V5S8 (C2/m); DFT-r2SCAN; formation energy -1.17 eV/atom